Computed values

Q: What does PET-OMAD-S (machine-learned potential) give for GaCuS<sub>2</sub> (Cc, #9)?
A: The Hill-averaged shear modulus G<sub>H</sub> is 34.09 GPa, the Young's modulus E in the Hill approximation is 89.99 GPa, the Poisson's ratio (Hill) is 0.320, the isotropic aggregate V<sub>P</sub> is 5.356 km s⁻¹, the transverse wave speed c<sub>T</sub> in a polycrystalline solid is 2.757 km s⁻¹ and the θ<sub>D</sub> from the mean sound velocity is 349.0 K.
Measurements on GaCuS2 (I-42d) find a Debye temperature of 356 K (limit T to 0 K).